Simulation summary

amorphous InGaZnO4 of low density (4.75 g/cm³), O atom (bonded to 2 In and 1 Ga; 2.72 Å from the defect) at interstitial H (charge -1; as a hydroxyl; nearest metals Ga at 2.4 Å, Ga at 2.5 Å, Zn at 2.5 Å, Zn at 3.2 Å and In at 3.4 Å)
functional: LAK on r2SCAN geometries
remark: such values missed their lab check; a learned potential made the glass; metals trap two of the electrons, and in HSE06 such forms are almost never as stable as charge +1; includes a lasting rearrangement of the glass
¹⁷O quadrupolar coupling constant C_Q: 4.01 MHz